Calculated properties

When CuNaS (#129) (+1% biaxial strain in the (001) plane) is calculated with PBEsol, the average electron effective mass is 0.10 mₑ.
When GeSi3O8 (#47) is calculated with PBE, the average electron effective mass is 0.41 mₑ.
When HgGa (#198) is calculated with MS2, the electronic density of states near the Fermi level (within about 0.2 eV) is 0.439 states/eV per atom.
We ran PBEsol on titanium monosilicide (#65) (+1.2% biaxial strain in the (100) plane) and found that its longest Si–neighbour distance in the first coordination sphere is 2.833 angstrom and its out-of-plane strain normal to (100) is -1.266 %.
When a 2D form of tungsten ditelluride (+1.5% biaxial strain in its plane) is calculated with r2SCAN (remark: doubtful), the E_vac − EF is 4.75 eV.
We ran HSE06 on Ti2CaPbO6 (#123) (on the lattice of PbCaZr2O6) and found that its calculated direct gap Eg,dir is 2.889 eV.
When ZnMgO2 (#156) is calculated with PBEsol, the length of lattice vector a is 3.267 angstrom, the c is 5.130 angstrom, the density is 4.261 g/cm3, the mean nearest-neighbour distance is 1.973 angstrom, the shortest Zn–neighbor distance in the first coordination shell is 1.981 angstrom and the longest Zn–neighbour distance in the first coordination sphere is 1.983 angstrom.
Experimentally, unstrained TiFeO3 (ilmenite, R-3) has an ordered moment of 4 μB (for Fe). When TiFeO3 (R3c) (-1% biaxial strain in the (0001) plane) is calculated with PBE, the largest local spin magnetic moment μ_spin is 3.401 μ_B, the energy difference ΔE with respect to the unstrained lattice is 1.938 meV per atom and the avg. in-plane stress (+ = tension) is -2.767 GPa.